Calculated properties

hexagonal VRh3 (P63/mmc) by r²SCAN → ωp 5.08 eV, vF,rms 4.83 ×10⁵ m/s, resistivity–mean free path product (ρλ) 9.67 ×10⁻¹⁶ Ω m², min. plasma freq. 4.96 eV, largest principal plasma frequency 5.31 eV, product of bulk resistivity and mean free path (ρ0λ) along the optimal axis 8.96 ×10⁻¹⁶ Ω m²
cubic Rb3Hg4F12 (Im-3) by r²SCAN → ωp 1.92 eV, vF,rms 3.09 ×10⁵ m/s, resistivity–mean free path product (ρλ) 41.7 ×10⁻¹⁶ Ω m²